Simulation summary

[the study of a defect (r²SCAN, against HSE06's band edges)] InAlP2 (space group Pna21), Si on P's site: defect formation energy at mid-gap under the most favorable growth conditions = 1.19 eV
[DFT (r2SCAN)] cubic PaCo2Zn (space group Fm-3m): heat of formation = -0.1 eV atom⁻¹
[r²SCAN+rVV10] rhombohedral CsGaSe3 (space group R-3): heat of formation = -0.9 eV atom⁻¹
[DFT (r2SCAN)] Ti7B4C5 (space group R-3m): atomic volume = 10 Å^3/atom